compound & space group & case & method & remark & result \\
\hline
AlSb & F-43m & extrinsic-type stacking fault on the (111) plane, repeated every 46 Å & HSE06 on r²SCAN geometries & - & calculated band-gap shrinkage 0.026 eV; valence band maximum relative to that of the perfect crystal 0.021 eV; ΔE$_{c}$ relative to the perfect crystal (positive = higher in energy) -0.004 eV; calculated E$_{g}$ without the fault 1.767 eV \\
GaSb & F-43m & extrinsic-type stacking fault on the (111) plane, repeated every 57 Å & r2SCAN & not checked against measurements; a shift away from the gap comes only from the repetition & calculated band-gap shrinkage 0.009 eV; valence band maximum relative to that of the perfect crystal 0.021 eV; ΔE$_{c}$ relative to the perfect crystal (positive = higher in energy) 0.012 eV \\